Computed values

We ran rev-vdW-DF2 on MoTiNb2Se8 [Pmm2] and found that its formation energy is -0.8 eV/atom. We ran GGA-PBEsol on SnHgAg2Se2Te2 [C2] and found that its formation energy is -0.1 eV/atom. We ran GGA-PBEsol on Cs2ReF6 [P-3m1] and found that its formation energy is -2.5 eV/atom. We ran MACE-MPA-0 (machine-learned potential) on EuMg2 [P6/mmm] (remark: doubtful: it relaxed to a cell whose proportions differ from the given one's by over 8%) and found that its formation energy is -0.1 eV/atom.